* (101)-oriented alpha-cristobalite SiO$_2$ with a silanol number of 4.9 OH/nm2 (all single silanols), reaction Si-O-H* + Ti(OMe)4 → Si-O-Ti(OMe)3* + MeOH (next cycle's ligand exchange; following O-H* + SiCl4 → O-SiCl3* + HCl and then O-SiCl3* + H2O → O-SiCl2(OH)* + HCl and then O-SiCl2(OH)* + H2O → O-SiCl(OH)2* + HCl and then O-SiCl(OH)2* + H2O → O-Si(OH)3* + HCl; the grafted Si is bonded to one O of the surface), simulation box cross-sectional area: 1.63 nm2: HSE06-D3(BJ)//r2SCAN+rVV10 with a ωB97M-V cluster correction (remark: r2SCAN+rVV10 missed its lab check on barriers) activation barrier (from the adsorbed state) 0.28 eV, transition-state energy (relative to the separated reactants) -0.92 eV, reverse barrier (from the adsorbed products) 0.53 eV, overall barrier (largest rise from any state to a later one, desorption included) 0.75 eV